DFT results

AuSnTe3 (#2) by r2SCAN+rVV10 -> spectral reflectance R(λ) at 450 nm 51 %, spectral reflectance R(λ) at 550 nm 46 %, spectral reflectance R(λ) at 633 nm 45 %, spectral reflectance R(λ) at 650 nm 45 %
AtK (#225) by r²SCAN -> r2SCAN band gap without spin-orbit coupling 3.66 eV
Ni3O14P4Pb (#14) by HSE06 -> calculated electronic band gap 5.4 eV
AlGaSr (#187) by r²SCAN (remark: metallic, and in good metals electrons carry most of the heat) -> Pugh's ductility index (B/G) 1.35, longitudinal sound velocity 4.88 km s⁻¹, transverse acoustic velocity 2.98 km s⁻¹, average elastic wave velocity v_m 3.29 km s⁻¹, θ_D 327 K, lower limit of lattice thermal conductivity 0.67 W/m·K
YBS3O12 (C2/c) by r²SCAN -> minimum S–O interatomic distance 1.44 Å, minimum B–O interatomic distance 1.45 Å, minimum Y–O interatomic distance 2.25 Å
Al4Pd2Sr3 (#12) by r²SCAN -> interband contribution to ε_2 at 0.5 eV 45, interband contribution to ε_2 at 0.75 eV 39, interband contribution to ε_2 at 1 eV 40, interband contribution to ε_2 at 1.25 eV 29, interband contribution to ε_2 at 1.5 eV 22, interband contribution to ε_2 at 2 eV 12
Ga3IrY (#11) by r²SCAN -> orbital-resolved DOS at E_F for Y 4d (eV⁻¹ per Y atom) 0.59, orbital-resolved DOS at E_F for Ir 5d (eV⁻¹ per Ir atom) 0.43, orbital-resolved DOS at E_F for Ga 4s (eV⁻¹ per Ga atom) 0.044, orbital-resolved DOS at E_F for Ga 4p (eV⁻¹ per Ga atom) 0.24
Cs3NpSe4 (#65) by r2SCAN+rVV10 -> electron effective mass along [001] 2.7 mₑ, electron effective mass along b 6.6 mₑ, electron effective mass m_e* along the a direction 17 mₑ
Ag2Cd4Na (#139) by r²SCAN -> occupation n_4d per Ag atom 9.9, occupied Ag 4d band centre relative to E_F -5.02 eV, occupation n_4d per Cd atom 10, occupied Cd 4d band centre relative to E_F -9.34 eV
Fe15Rh (#221) by r²SCAN -> bulk modulus 183 GPa
RuSc4Zr (#123) by r²SCAN -> shear modulus 37.3 GPa, tensile modulus 95.9 GPa, ν 0.29, crystal density 4.66 g/cm^3, bulk modulus under hydrostatic loading 73.1 GPa, A^U 0.89
CdSn2F6·6H2O (#2) by r2SCAN+rVV10 -> electric field gradient V_zz at Cd 4.11 ×10²¹ V/m², Cd quadrupolar asymmetry parameter η_Q 0.89, electric field gradient V_zz at Sn -25.8 ×10²¹ V/m², Sn quadrupolar asymmetry parameter η_Q 0.10
AlS5Sr2Y (#36) by r2SCAN shifted to the HSE06 gap -> long-wavelength refractive index 2.21, optical dielectric constant 4.88, n(589 nm) 2.30, long-wavelength birefringence 0.027, birefringence value (Δn) at λ = 589 nm 0.034, Abbe coefficient 19
Cr2O6Y (#162) by r²SCAN -> T_Curie 641 K, mean-field critical temperature 1020 K, Curie–Weiss θ 1020 K, bandwidth of spin-wave excitations 689 meV
NpPt3Rb2S6 (#69) by r2SCAN+rVV10 -> net magnetic moment μ 0.0 μB/atom
Bi2FeO6Y (#146) by r2SCAN+U -> density of states effective mass for electrons 16 mₑ, conduction band effective density of states N_c at 300 K 1.6e+21 cm^-3, CB1–CB2 separation within the CBM spin channel 0.00 eV, hole eff. mass 3.2 mₑ, m*_DOS,h 5.9 mₑ, effective density of states at the valence band edge at 300 K 3.6e+20 cm^-3